Formula, System, Functional, Remark, Result
clean Cu(111), "reaction Co(CO)3(NO) → Co(CO)2(NO)* + CO* at a full inhibitor layer of butanethiol (bound by BuSH → C4H9S* + ½ H2; 6.1 per nm²), less one molecule per cell,, 1.48 nm² supercell, gas pressure 10 Pa", transition-state theory on rev-vdW-DF2//r2SCAN+rVV10, "not checked against measurements; from a constrained structure, not a true saddle; the inhibitors move aside, over an unknown barrier; the top may be a constrained point on the way into the layer; with estimated vibrations", log10 of the rate constant of the reaction from the adsorbed state in s⁻¹ (250 °C) -4.5
amorphous Al2O3 film surface with an areal OH density of 7.2/nm², "reaction O-H* + WOCl4 → O-WOCl3* + HCl at a full inhibitor layer of aniline (bound by aniline + OH* → C6H6N* + H2O; 4.5 per nm²), less one molecule per cell,, 1.11 nm² supercell, gas pressure 10 Pa", transition-state theory on optB88-vdW//r2SCAN+rVV10, "not checked against measurements; from a constrained structure, not a true saddle; one patch of a glass that a learned potential made; the slab has a lower form; the true top may be higher; with estimated vibrations", log10 of the rate constant of the reaction from the adsorbed state in s⁻¹ (400 °C) -2.5
amorphous HfO2 film surface with an areal OH density of 6.7/nm², "reaction O-H* + HfCl4 → O-HfCl3* + HCl at a full inhibitor layer of pinacolborane (bound by HBpin + H* → BC6H12O2* + H2; 3.3 per nm²), 1.19 nm² supercell, gas pressure 10 Pa", transition-state theory on optB88-vdW//r2SCAN+rVV10, "not checked against measurements; from a constrained structure, not a true saddle; one patch of a glass that a learned potential made; the true top may be higher; with estimated vibrations", log10 of the rate constant of the reaction from the adsorbed state in s⁻¹ (250 °C) -7.8
clean Ru(10-10), "reaction Hf(NMe2)4 → Hf(NMe2)3* + NMe2* (Hf(NMe2)4 = tetrakis(dimethylamido)hafnium) at a full inhibitor layer of aniline (bound by aniline → C6H6N* + ½ H2; 3.3 per nm²), 0.92 nm² supercell, gas pressure 10 Pa", transition-state theory on rev-vdW-DF2//r2SCAN+rVV10, "not checked against measurements; crowded by its periodic images; its electronic state is in doubt; r2SCAN+rVV10's magnetism here may be an artefact; the inhibitors move aside, over an unknown barrier; with estimated vibrations", log10 of the rate constant of the reaction from the adsorbed state in s⁻¹ (250 °C) -19.1
amorphous Ta2O5 with 4.7 OH per nm², "reaction Ru(cymene)(chd) → Ru(cymene)* + chd (Ru(cymene)(chd) = (1,3-cyclohexadiene)(p-cymene)ruthenium), 1.27 nm² cell, gas at 10 Pa", transition-state theory on rev-vdW-DF2//r2SCAN+rVV10, this method missed its lab check on sticking probabilities; a lower path may exist; one patch of a glass that a learned potential made; the slab has a lower form; with estimated vibrations, log10 of the rate constant of the reaction from the adsorbed state in s⁻¹ (250 °C) -10.5
clean W(110), "reaction Hf(NMe2)4 → Hf(NMe2)3* + NMe2* (Hf(NMe2)4 = tetrakis(dimethylamido)hafnium) at a full inhibitor layer of aniline (bound by aniline → C6H6N* + ½ H2; 2.7 per nm²), 1.48 nm² supercell, gas pressure 10 Pa", transition-state theory on optB88-vdW//r2SCAN+rVV10, "not checked against measurements; the inhibitors move aside, over an unknown barrier; with estimated vibrations", log10 of the rate constant of the reaction from the adsorbed state in s⁻¹ (250 °C) -9.6
amorphous MoO3 with 4.1 OH per nm² (a model of molybdenum's native oxide), "reaction O-[C3H9Si]* + Ru(EtCp)2 → O-Ru(EtCp)* + [C3H9Si]EtCp (Ru(EtCp)2 = bis(ethylcyclopentadienyl)ruthenium) at a full inhibitor layer of (dimethylamino)trimethylsilane (bound by SiMe3(NMe2) + H* → SiC3H9* + C2H7N; 2.7 per nm²), less one molecule per cell,, 1.46 nm² cell, gas at 10 Pa", transition-state theory on HSE06-D3(BJ)//r2SCAN+rVV10, "not checked against measurements; a lower path may exist; a structure isn't fully relaxed; from a constrained structure, not a true saddle; its electronic state is in doubt; one patch of a glass that a learned potential made; with estimated vibrations", log10 of the rate constant of the reaction from the adsorbed state in s⁻¹ (250 °C) -44.9
amorphous SiO2 with 4.1 OH per nm², "reaction O-[C3H9Si]* + TiI4 → O-TiI3* + [C3H9Si]I at a full inhibitor layer of (dimethylamino)trimethylsilane (bound by SiMe3(NMe2) + H* → SiC3H9* + C2H7N; 2.8 per nm²), 1.45 nm² cell, gas at 10 Pa", transition-state theory on ωB97M-V//r2SCAN+rVV10, not checked against measurements; one patch of a glass that a learned potential made; the slab has a lower form; with estimated vibrations, log10 of the rate constant of the reaction from the adsorbed state in s⁻¹ (400 °C) -4.2
β-Si3N4(0001) with 6.0 Si-H and 6.0 NH per nm², "reaction MoF6 → MoF5* + F* (opening one of the surface's Si-N bonds), 1.50 nm² cell, gas at 10 Pa", transition-state theory on HSE06-D3(BJ)//r2SCAN+rVV10, r2SCAN+rVV10 missed its lab check on sticking probabilities; includes a rearrangement of the surface; the adsorbed molecule has a nearly broken bond; the path was followed in a higher electronic state; with estimated vibrations, log10 of the rate constant of the reaction from the adsorbed state in s⁻¹ (250 °C) -28.6
"H-capped silicon (100)-(2×1) surface, one H on each atom of the dimers", "reaction Si-H* + Mo(NtBu)2(NMe2)2 → Si-NMe2* + MoH(NtBu)2(NMe2) (Mo(NtBu)2(NMe2)2 = bis(tert-butylimido)bis(dimethylamido)molybdenum), 2.36 nm² supercell, gas pressure 10 Pa", transition-state theory on rev-vdW-DF2//r2SCAN+rVV10, this method missed its lab check on sticking probabilities; a lower path may exist; with estimated vibrations, log10 of the rate constant of the reaction from the adsorbed state in s⁻¹ (250 °C) 4.8
Mo(110) with a (2×1) array of threefold-coordinated O adatoms at a coverage of 0.5 ML, "reaction Hf(NMe2)4 → HfC6H18N3* + C2H6N* (Hf(NMe2)4 = tetrakis(dimethylamido)hafnium) at a full inhibitor layer of aniline (bound by aniline → C6H6N* + ½ H2; 3.9 per nm²), less one molecule per cell,, 1.82 nm² supercell, gas pressure 10 Pa", transition-state theory on optB88-vdW//r2SCAN+rVV10, "not checked against measurements; from a constrained structure, not a true saddle; the inhibitors move aside, over an unknown barrier; the top may be a constrained point on the way into the layer; with estimated vibrations", log10 of the rate constant of the reaction from the adsorbed state in s⁻¹ (250 °C) -12.0
bare TiN(100), "reaction Y(MeCp)3 → Y(MeCp)2* + MeCp* (Y(MeCp)3 = tris(methylcyclopentadienyl)yttrium) at a full inhibitor layer of butanethiol (bound by BuSH → C4H9S* + ½ H2; 5.6 per nm²), less one molecule per cell,, 1.78 nm² cell, gas at 10 Pa", transition-state theory on optB88-vdW//r2SCAN+rVV10, "not checked against measurements; a surface atom is drawn up, over an unknown barrier; from a constrained structure, not a true saddle; its electronic state is in doubt; the reference layer relaxed to a lower form; with estimated vibrations", log10 of the rate constant of the reaction from the adsorbed state in s⁻¹ (250 °C) -61.8
m-ZrO2(-111) hydroxylated with 4.5 bridging OH nm⁻², "reaction [C4H8O]H* + MoCl5 → [C4H8O]MoCl4* + HCl at a full inhibitor layer of butanal (bound by butanal + H* → C4H9O*; 3.0 per nm²), less one molecule per cell,, 1.33 nm² supercell, gas pressure 10 Pa", transition-state theory on optB88-vdW//r2SCAN+rVV10, not checked against measurements; other bonds change too; with estimated vibrations, log10 of the rate constant of the reaction from the adsorbed state in s⁻¹ (400 °C) 10.3
wurtzite CoO(0001) with 5.7 bridging OH per nm² (a model of native cobalt oxide), "reaction O-[C6H11]* + MoO2Cl2 → O-MoOCl2(O[C6H11])* at a full inhibitor layer of 3-hexyne (bound by hexyne + H* → C6H11*; 2.8 per nm²), 1.40 nm² supercell, gas pressure 10 Pa", transition-state theory on optB88-vdW//r2SCAN+rVV10, not checked against measurements; an unconfirmed saddle; its electronic state is in doubt; this method nearly closes the oxide's gap; with estimated vibrations, log10 of the rate constant of the reaction from the adsorbed state in s⁻¹ (400 °C) 3.3